DFT results

Zr2FePdBi2 [I-42d, No. 122], (001) surface plane, top layer Zr2Bi2, then FePd, from the bulk band edges
functional: r²SCAN
electron affinity: 3.07 eV

La3ONS2 [C2/m, No. 12], P substitutional on S (P_S), 4i site at (0.37, 0, 0.52)
functional: HSE
transition level above valence band (+3/+2): 0.06 eV
transition level below conduction band (+3/+2): 2.87 eV
transition level above valence band (+2/+1): 0.47 eV
transition level below conduction band (+2/+1): 2.46 eV
transition level above valence band (+1/-1): 1.29 eV
transition level below conduction band (+1/-1): 1.64 eV

theta-CuGa2 [P4/mmm, No. 123], (001) surface plane, top layer Ga, then Cu
functional: r²SCAN
surface energy: 1.14 J/m2

AgFe2Mo3O12 [P-1, No. 2], (001) surface plane, top layer 2 O, then O and FeO
functional: r²SCAN+U
surface energy: 0.30 J/m2

Ti7VN8 [Fm-3m], dilute Si solute
functional: r²SCAN
remark: it replaces Ti
heat of solution at saturation: 2.15 eV
change of volume: -2.6 Å³ per solute atom

KLaS2 [R-3m, No. 166], vacancy on the S sublattice (V_S)
functional: HSE
remark: further charges may be stable
transition level above valence band (+2/+1): 2.21 eV
transition level below conduction band (+2/+1): 1.27 eV
transition level above valence band (+1/0): 3.26 eV
transition level below conduction band (+1/0): 0.22 eV

ZrO2 [Pca21], interstitial Ru, in the growth that favours it most
functional: r²SCAN with HSE06 band edges
remark: further charges may be stable
formation energy with Fermi level at valence band top (charge +4): -4.26 eV
formation energy with Fermi level at valence band top (charge +3): -3.12 eV
formation energy with Fermi level at valence band top (charge +1): 2.22 eV
formation energy with Fermi level at valence band top (charge 0): 5.58 eV
formation energy with Fermi level at valence band top (charge -1): 10.13 eV
formation energy with Fermi level at valence band top (charge -2): 14.47 eV

Ce3In [Pm-3m, No. 221], dilute solid solution of niobium
functional: r²SCAN
remark: it replaces Ce
heat of solution at saturation: 1.09 eV
change of volume: -32.3 Å³ per solute atom
solute moment: -1.2 μB

cubic antiperovskite Sr3BiN, O substitutional on Bi (O_Bi)
functional: r²SCAN+rVV10 with HSE06 band edges
unpaired electrons (charge +1): 0.00
unpaired electrons (charge 0): 1

La2GaN3 [C2/c], N vacancy, site 4e at 0 0.6 0.25
functional: r²SCAN with HSE06 band edges
remark: further charges may be stable
transition level above valence band (+3/+1): 0.89 eV
transition level below conduction band (+3/+1): 1.74 eV
transition level above valence band (+1/0): 2.29 eV
transition level below conduction band (+1/0): 0.33 eV

Ta3Zn2N [P4_132, No. 213], (100) surface plane, top layer half a layer of TaN, then Zn
functional: r²SCAN
surface energy: 2.83 J/m2

Ir [P6_3/mmc, No. 194], (10-10) surface plane, top layer Ir, then 2 Ir
functional: r²SCAN
work function: 5.45 eV
experimental value: Ir (Fm-3m): work function = 5.35 eV